DFT results

Calculations on an O atom (neighbours In at 2.10 Å (which has 6 O), In at 2.12 Å (5 O), In at 2.14 Å (6 O)) in amorphous mixed oxide of indium, gallium and zinc in the atomic proportions 3:1:1 (sample 3, generated by quenching, no defect introduced, smeared by 1 eV, energy axis anchored to the peak position measured for ZnO) with r2SCAN with a full core hole (remark: not checked against measurements; a learned potential made the glass) yield a peak absorption cross section at the oxygen K edge (1st peak out of 3) of 1.14 Mb, a X-ray absorption cross-section σ at the 2nd of 3 O K-edge peaks of 0.72 Mb and a σ_peak (O K-edge XAS, peak 3 of 3) of 0.62 Mb. With r2SCAN+rVV10, we obtain for Ca and Zr co-doped wurtzite GaN (8.33% and 8.33% of cation sites, respectively) ((0001) film, εxx = εyy = 0%, single SQS cell (Ga40Ca4Zr4N48)) a volume per cation site of 24.14 Å³, a c/a axial ratio of 1.601, a mean u parameter of 0.3819 and a σin-plane, mean (+ tensile, − compressive) of 0.0 GPa. With RPBE on rescaled r2SCAN geometries, we obtain for the interstitial-interstitial C–O complex in copper (space group Fm-3m, cubic) (supercell of 108 sites, pair distance 3.75 Å, 1 shared host neighbour, C with 6 and O with 6 neighbouring Cu) (remark: not checked against measurements) an Eb (positive if bound) of 0.114 eV. With transition-state theory on ωB97M-V//PBE0-D3(BJ), we obtain for the gas-phase reaction GeCl3(OMe) → GeHCl3 + HCHO (remark: not checked against measurements) a log10 k_uni (s⁻¹) in the high-pressure limit at 200 °C of -20.0, a log10 k_uni (s⁻¹) in the high-pressure limit at 300 °C of -14.2 and a log10 k_uni (s⁻¹) in the high-pressure limit at 400 °C of -10.2. With LAK on r2SCAN geometries, we obtain for an H atom (neighbours Ga at 1.71 Å (which has 3 O), Ga at 1.74 Å (4 O); nearest O at 2.50 and 2.58 Å) at an O vacancy holding one H (charge 0; as H on metal; the missing O was bonded to 3 Ga; nearest metals Ga at 1.8 Å, Ga at 1.8 Å, Ga at 1.9 Å, Ga at 3.1 Å and Ga at 3.7 Å) in Ga2O3 with an amorphous structure (remark: not checked against measurements; a learned potential made the glass; this form is never the stable one in HSE06) an isotropic part of the ¹H hyperfine tensor of -1.5 MHz, a ¹H HFCC (smallest-magnitude principal component) of 0.9 MHz, a ¹H HFCC (intermediate-magnitude principal component) of -2.5 MHz and a principal value of A(¹H) with the largest magnitude of -2.9 MHz. With rev-vdW-DF2, we obtain for an ordered monolayer of the sulfonic acid C4H10O3S (R-SO3H → RSO3* + ½ H2, R = butyl) on clean Mo(110) (molecules packed at 3.58 per nm², 1 to a cell) (remark: this kind of calculation missed its lab check; such changes were mostly too negative) a work-function modification Δϕ due to the coating of -2.65 eV. With LAK on r2SCAN geometries, we obtain for an O atom (bonded to 2 In and 1 Ga; to 3 In and 1 Ga without the defect; 2.92 Å from the defect) at interstitial H (charge +1; as a hydroxyl; nearest metals In at 2.4 Å, Ga at 2.7 Å, In at 2.7 Å, In at 2.8 Å and In at 2.9 Å) in amorphous ternary oxide containing indium and gallium in a mole ratio of 3 to 1 (remark: such values missed their lab check; a learned potential made the glass) a ¹⁷O quadrupole coupling C_Q (eQV_zz/h) of 2.80 MHz. With r2SCAN ΔSCF on r2SCAN+rVV10 geometries, we obtain for an O atom (bonded to H and C, and to Ti of the surface; donating an H bond to N) of intact adsorbed BuOH on bare TiN (100) substrate (adsorbate coverage of 0.86 per nm²) (remark: its lab check passed, but had no case like this; the hole is probably overscreened in this small cell) an O 1s core-level binding energy relative to EF (calibrated against one experimental peak) of 534.31 eV. With r2SCAN+rVV10//rev-vdW-DF2, we obtain for C2H4 on the (111) surface of iridium precovered with 9.7 zinc atoms per nm² (supercell area of 1.03 nm²) (remark: the same calculation in rev-vdW-DF2 missed its lab check on clean surfaces) an Ead (negative = bound) of -1.22 eV and an adsorption energy difference from the bare surface (positive if weaker) of 0.38 eV. With r2SCAN+rVV10, we obtain for rock salt ZnO with Sr on 8.33% of the cation sites (stress-free, one quasi-random Zn44Sr4O48 cell) a mean net Bader charge of Zn of 1.31 e, a mean net Bader charge of Sr of 1.54 e and a mean net Bader charge of O of -1.33 e. With r2SCAN+rVV10, we obtain for a B atom (in BH3; bonded to 3 H, and to 3 W of the surface) of reacted B2H6 (split into BH3 (on W), BH2 (on W) and H (on W)) on clean W(110) (adsorbate coverage of 0.88 per nm²) (remark: other products may be lower) a shortest B–H bond length of 1.20 Å, a max. B-H bond distance of 1.43 Å, a distance from B to the nearest surface W atom of 2.26 Å, a maximum B–W bond distance to the substrate of 2.63 Å and a height relative to the topmost heavy atom of the surface before adsorption of 1.7 Å. Calculations on GaN:Ge (P63mc, [Ge] = 1.2×10²¹ cm⁻³, 2.78% of Ga sites) (periodically repeated neutral dopants, lattice constants fixed at the undoped r2SCAN values, no SOC) with r2SCAN (remark: not checked against measurements) yield a free-electron count per dopant of 1. With PBEsol on rescaled r2SCAN geometries, we obtain for a neutral Ta vacancy in Ta2N (space group P-31m) (removed Ta referred to the pure element) (remark: not checked against measurements) a formation energy E_f of 2.73 eV. With HISS, we obtain for Ag on Ge's site in diamond-cubic Ge (space group Fd-3m) (net spin 0 μB at charge +1 and 1 μB at charge 0) (remark: the spin is unsure; a lower electronic state was found; such values missed their lab check) a vertical luminescence energy for conduction-band electron capture, initial defect charge +1 of 0.90 eV, a vertical optical ionization energy, electron to the conduction band, initial charge state 0 of 1.06 eV and a vertical optical ionization energy, hole to the valence band, initial charge state +1 of 0.17 eV. Calculations on Co on Hf's site in monoclinic HfO2 (space group P21/c) (charge 0, spin 5/2, about C1 symmetry) with r2SCAN on HSE06 geometries (remark: a lower, rearranged state exists) yield a total spin population on the Co atoms of 3.11 electrons, a total spin population on the Hf atoms of 0.00 electrons and a total spin population on the O atoms of 1.89 electrons. With optB88-vdW//rev-vdW-DF2, we obtain for the reaction Ti(N(CH3)2)* + H* → Ti* + HN(CH3)2* on Si-terminated C49-TiSi2(021) (axes a < c < b) (remark: this method puts whole depositions too far uphill) a reaction energy at infinite separation of the adsorbed species of 0.81 eV. Calculations on the gas-phase dissociation InH2(AsH3) → InH(AsH3) + H with r2SCAN-D4//ωB97X-D3(BJ) (remark: not checked against measurements) yield a BDE at 0 K of 1.66 eV. Calculations on a Zn atom (bonded to 4 O; 3.15 Å from the defect) at an O vacancy (charge 0; the missing O was bonded to 4 In; nearest metals In at 1.9 Å, In at 2.2 Å, In at 2.6 Å, In at 2.7 Å and Zn at 3.2 Å) in amorphous mixed oxide of indium, gallium and zinc in the atomic proportions 2:1:1 with LAK on r2SCAN geometries (remark: such values missed their lab check; a learned potential made the glass; the sign means little, as η is near 1) yield a ⁶⁷Zn quadrupole coupling constant (C_Q) of 27.8 MHz. With ωB97M-V without VV10//ωB97X-D3(BJ), we obtain for gaseous CoCl(tmeda) (name: chloro(tetramethylethylenediamine)cobalt) (remark: not checked against measurements) an orientationally averaged static electronic polarizability of 20.0 Å³. With PBEsol on r2SCAN+rVV10 geometries, we obtain for perovskite SrHfO3 ((110) film at 0% biaxial strain, space group P-1, pseudocubic axes a ≤ b) (remark: not checked against measurements) an average Born effective charge of Sr along the a axis of 2.47 e, a bb component of the Born effective charge tensor averaged over Sr sites of 2.53 e, an avg. Sr Born effective charge (BEC, cc component) of 2.53 e, an average Born effective charge of Hf along the a axis of 5.72 e, a bb component of the Born effective charge tensor averaged over Hf sites of 5.71 e and an avg. Hf Born effective charge (BEC, cc component) of 5.72 e. With PBEsol, we obtain for a 2-atom Co cluster on monolayer 1T-SnS2 (lowest form found, including any reaction with the surface) (remark: the same calculation in r2SCAN+rVV10 missed its lab check; it reacts with the surface, and a lower structure may well be missing) a binding energy per atom relative to isolated adatoms (positive = bound) of 0.35 eV, an E_form per atom (vs. bulk metal) of 0.37 eV and an average binding energy per atom of the supported cluster, free-atom reference (positive = bound) of 5.45 eV. Calculations on TiP-type zirconium monoarsenide (space group P63/mmc, hexagonal) (DFT-r2SCAN optimised crystal structure) with LAK yield a ⟨vF⟩ of 4.91 ×10⁵ m/s. Calculations on NbRhP (space group Pnma) (r2SCAN structure, axes b < a < c) with PBEsol yield a ρ₀λ product along a (constant mean free path approximation) of 17.6 ×10⁻¹⁶ Ω m², a ρ₀λ product along b (constant mean free path approximation) of 13.5 ×10⁻¹⁶ Ω m², a ρλ along the c axis at constant λ of 18.1 ×10⁻¹⁶ Ω m² and a resistivity-mean free path product ρλ in the constant-λ approximation (from the orientationally averaged conductivity) of 16.1 ×10⁻¹⁶ Ω m². With r2SCAN+rVV10 with PBEsol's Born charges and ε∞, we obtain for a cell of 16 MgO formula units in the NaCl structure with 1 Be substituting for Mg ((111) film at -2% biaxial strain, space group Cm, pseudocubic axes a ≤ b ≤ c, single domain at 0 K and fixed strain) (remark: not checked against measurements; r2SCAN+rVV10 misses the rise in permittivity seen in real (Be,Mg)O films) a secant permittivity along the film normal between ±1 MV/cm of 9.89, a field-induced polarization perpendicular to the film at 1 MV/cm, for the stiffer field polarity of 0.79 μC/cm² and an out-of-plane Wst at 1 MV/cm (stiffer field polarity) of 0.39 J/cm³.